Computed values

Formula  Case  Theory  Remark  Core-level Ge 3d5/2 binding energy (from the vacuum level of the adsorbate-free surface, calibrated to one measured line) [eV]  Core-level Ge 3d5/2 binding-energy shift (relative to the substrate's own line) [eV]  Initial-state part of the Ge 3d5/2 shift (relative to the substrate's own line) [eV]  Final-state (screening) part of the Ge 3d5/2 shift (relative to the substrate's own line) [eV]
H–Ge(100)(2×1) with one Ge–H bond per dimer atom  surface Ge atom (bonded to 3 Ge, and to Si of the adsorbate; level with the adsorbate-free surface's top heavy atom) beside the adsorbed product of the step Ge-H* + Si2Cl6 → Ge-Si(SiCl3)Cl2* + HCl (SiCl3 = trichlorosilyl), coverage 0.78 per nm²  r2SCAN ΔSCF on r2SCAN+rVV10 geometries  its lab check passed, but had no case like this; a 3p hole stands in for the 3d one; the product may have lower forms  33.73  0.08  0.02  0.06